Q: What does r2SCAN+rVV10 give for BMe3 adsorbed on Si(100)-(2×1), with one Cl on each dimer atom (molecular adsorbate, areal density 0.85 nm⁻²)?
A: The minimum nonbonded B(ads)···Cl(surf) distance is 3.37 angstrom.